Computed values

r2SCAN gives La2MgIr2 (C2/c, No. 15) a calculated VBM–CBM gap of 0.00 eV. r2SCAN+rVV10 gives HfS2 (R-3m, No. 166) a bulk modulus B_0 of 38 GPa. Experiment gives HfS2 (P-3m1) a bulk modulus of 31.9 GPa.